Calculated properties

gallium nitride (000-1) contacted by iron
functional: r²SCAN with HSE06 band edges
remark: this method failed its lab check
φBn: 0.86 eV
φBp: 2.29 eV
measured: Fe on GaN: Schottky barrier for electrons = 0.85 eV (n-type, chemically cleaned, air-exposed, I-V)

platinum(111)/Na4OI2(001) Schottky contact
functional: r²SCAN+rVV10 with HSE06 band edges
remark: this method failed a lab check: a barrier's change between two metals on one substrate
φBn: 2.20 eV
φBp: 1.52 eV

Ru(0001) on BaO-ended BaSnO3(001) (cubic perovskite structure)
functional: r²SCAN+rVV10 with HSE06 band edges
φBn: -0.28 eV

Fm-3m Ir2P(111) on I41/amd HfSiO4(100)
functional: r²SCAN+rVV10 with HSE06 band edges
remark: this method failed a lab check: a barrier's change between two metals on one substrate
φBn: 3.28 eV
φBp: 4.01 eV

NbRu(111)/thorium oxytelluride (001) Schottky contact
functional: r²SCAN+rVV10 with HSE06 band edges
remark: this method failed a lab check: a barrier's change between two metals on one substrate
φBn: -0.14 eV
φBp: 0.68 eV

P63/mmc Er(0001) on P2/c InTaO4(010)
functional: r²SCAN+rVV10 with HSE06 band edges
remark: this method failed a lab check: a barrier's change between two metals on one substrate; 4f levels left out
φBn: 1.01 eV
φBp: 4.35 eV

ScB2 on c-BN(001)
functional: r²SCAN with HSE06 band edges
remark: this method failed its lab check
φBn: 2.54 eV
φBp: 3.24 eV

zinc telluride (001) contacted by VPd2
functional: r²SCAN with HSE06 band edges
remark: this method failed its lab check
φBn: 1.14 eV
φBp: 0.82 eV

gallium nitride/a-Si3N4 interface
functional: r²SCAN with hybrid band edges
remark: a learned potential made the glass; this method failed a lab check: barrier for electrons
electron tunneling barrier: 1.587 eV
measured: the interface of GaN with Si3N4 (amorphous): conduction band offset = 2.3 eV (Si3N4's edge is the higher, approximate, nominal SiN, LPCVD film)

Ir substituting for Ni at the NiSi0.5Ge0.5(010)/Si0.5Ge0.5(001) interface, 1.62 × 10¹⁴ atoms per square centimeter
functional: r²SCAN
remark: the Fermi level reaches a band edge; an idealized interface; this method failed its lab check
electron SBH: 0.56 eV
Schottky barrier height for holes: 0.04 eV

amorphous Nb0.7Ta0.3O2.5 on monolayer WS2
functional: r²SCAN with hybrid band edges
remark: a learned potential made the glass; this method failed its lab check
electron tunneling barrier: 0.046 eV
hole tunneling barrier: 3.114 eV

4H-SiC/a-Ho2O3 interface
functional: r²SCAN with hybrid band edges
remark: a learned potential made the glass; this method failed a lab check: barrier for electrons; 4f levels left out
electron tunneling barrier: -0.491 eV

cobalt monosilicide (110)/copper aluminum ditelluride (110) Schottky contact
functional: r²SCAN+rVV10 with HSE06 band edges
remark: this method failed a lab check: a barrier's change between two metals on one substrate
φBn: 1.45 eV
φBp: 0.66 eV

4H-SiC/a-Y0.9Sc0.1O1.5 interface
functional: r²SCAN with hybrid band edges
remark: a learned potential made the glass; this method failed a lab check: barrier for electrons
electron tunneling barrier: 0.103 eV

aluminum nitride (000-1) contacted by ScCo
functional: r²SCAN with HSE06 band edges
remark: this method failed its lab check
φBn: 1.17 eV
φBp: 4.43 eV

ML gallium(II) sulfide/1T-TaSe2
functional: r²SCAN+rVV10 with HSE06 band edges
remark: this method failed a lab check: a barrier's change between two contacts, against spectra
φBn: 1.414 eV
φBp: 1.86 eV

Pd3B(010)/tantalum(V) nitride (001) Schottky contact
functional: r²SCAN+rVV10 with HSE06 band edges
remark: this method failed a lab check: a barrier's change between two metals on one substrate
φBn: 0.64 eV
φBp: 1.59 eV

aluminum phosphide (110) contacted by AuIn2
functional: r²SCAN with HSE06 band edges
remark: this method failed its lab check
φBn: 0.94 eV
φBp: 1.31 eV

ML antimonene/lead(111)
functional: r²SCAN+rVV10 with HSE06 band edges
remark: this method failed a lab check: a barrier's change between two contacts, against spectra
φBn: 0.66 eV
φBp: 0.809 eV

zinc selenide (110) contacted by erbium monosilicide
functional: r²SCAN with HSE06 band edges
remark: this method failed a lab check: a barrier's change between two contacts on one III–V crystal; this method failed a lab check: a barrier's change between two nitrides or other such compounds on Si or Ge; 4f levels left out
φBn: 0.07 eV
φBp: 2.22 eV

SiGe(110) contacted by ZrVSi
functional: r²SCAN with HSE06 band edges
remark: this method failed its lab check
φBn: 0.58 eV
φBp: 0.45 eV

InAlAs2(001) contacted by PdCu3
functional: r²SCAN with HSE06 band edges
remark: this method failed its lab check
φBn: 0.74 eV
φBp: 0.62 eV

Ir2Si on GaAs(001)
functional: r²SCAN with HSE06 band edges
remark: this method failed its lab check
φBn: 0.74 eV
φBp: 0.48 eV

tungsten carbide (10-10)/silver gallium sulfide (101) Schottky contact
functional: r²SCAN+rVV10 with HSE06 band edges
remark: this method failed a lab check: a barrier's change between two metals on one substrate
φBn: 0.64 eV
φBp: 1.63 eV